First-principles data

Within HSE06, as a correction to r2SCAN, SrCu₂O₂(100) surface (space group I4₁/amd) is found to have an electron affinity by HSE06 of 1.22 eV and an ionisation energy by HSE06 at the most stable face of 4.45 eV.
Ca8La8Fe8Sn7SiO48 (space group P1) was studied in r2SCAN+U, where its bulk modulus equals 171 GPa.